formula & space group & system & functional & energy of formation [eV] \\
\hline
Hf7TiO16 & P1 & neutral Hf vacancy, Hf-rich & r²SCAN & 15.07 \\
Sc2InSe & #129 & neutral selenium vacancy, Se-rich conditions & r²SCAN & 4.24 \\
CaPbTe2 & #123 & neutral tellurium vacancy, Te-rich conditions & r²SCAN+rVV10 & 3.03 \\
CsBi4Se7 & #12 & neutral selenium vacancy, Se-rich conditions & r²SCAN+rVV10 & 0.72 \\
ordered Cd0.125Zn0.875Se & #216 & neutral zinc vacancy, Zn-rich conditions & r²SCAN & 3.70 \\
Cu3InTe4 & #121 & neutral indium vacancy, In-rich conditions & r²SCAN & 2.72 \\
AgMg2GaS4 & #121 & neutral magnesium vacancy, Mg-rich conditions & r²SCAN & 5.88 \\
PdSeS & #19 & neutral palladium vacancy, Pd-rich conditions & r²SCAN+rVV10 & 1.39 \\
Cu3NbTe4 & I-42m & neutral Cu vacancy, Cu-rich & r²SCAN & 0.30 \\
Cd4Te2SeS & I-4 & neutral Cd vacancy, Cd-rich & r²SCAN+rVV10 & 2.91 \\
V4GaC3 & #194 & neutral gallium vacancy, Ga-rich conditions & GGA-PBEsol & 2.17 \\
LuTiTaO6 & #33 & neutral oxygen vacancy, O-rich conditions & r²SCAN & 6.30 \\
ordered Zr0.25Ti0.75N & #166 & neutral nitrogen vacancy, N-rich conditions & r²SCAN & 3.01 \\
Ba3P6O6N8 & #147 & neutral barium vacancy, Ba-rich conditions & r²SCAN & 9.14 \\
HfVN2 & #194 & neutral nitrogen vacancy, N-rich conditions & r²SCAN & 2.69 \\
La4Ti3O12 & R-3 & neutral O vacancy, O-rich & r²SCAN & 6.06 \\
Y3ScO6 & #148 & neutral scandium vacancy, Sc-rich conditions & r²SCAN & 14.25 \\
Sr(N3)2 & #70 & neutral nitrogen vacancy, N-rich conditions & r²SCANh & 0.59 \\
Cu2ZnSiTe3S & #8 & neutral sulfur vacancy, S-rich conditions & r²SCAN+rVV10 & 2.99 \\
ScZr2NbC4 & #166 & neutral carbon vacancy, C-rich conditions & r²SCAN & 0.31 \\
HgInAsSe & R3m & neutral Se vacancy, Se-rich & r²SCAN & 1.89 \\
Na2ZnCl4 & #62 & neutral zinc vacancy, Zn-rich conditions & r²SCAN+rVV10 & 5.23 \\
Ca3Mo2O7 & #36 & neutral oxygen vacancy, O-rich conditions & r²SCAN & 5.43 \\
ordered W0.5Mo0.5O2 & #65 & neutral oxygen vacancy, O-rich conditions & r²SCAN+U & 5.94 \\
MgNi2O3(O2) & #63 & neutral oxygen vacancy, O-rich conditions & r²SCAN & 0.24 \\
Sr3LaAl3TaO12 & Amm2 & neutral O vacancy, O-rich & r²SCAN & -0.25 \\
Ba2ScSbO6 & Fm-3m & neutral Sb vacancy, Sb-rich & r²SCAN+rVV10 & 12.12 \\
ordered Cd0.8Zn0.2Te & #82 & neutral zinc vacancy, Zn-rich conditions & r²SCAN+rVV10 & 2.72 \\
SrLaAuSi3 & Fmmm & neutral Au vacancy, Au-rich & r²SCAN & 1.94 \\
Ba3InRu2O9 & P63/mmc & neutral O vacancy, O-rich & r²SCAN & 3.60 \\
PdSn3 & #64 & neutral tin vacancy, Sn-rich conditions & GGA-PBEsol & 0.93 \\
Er3HfN4 & #65 & neutral nitrogen vacancy, N-rich conditions & r²SCAN & 4.57 \\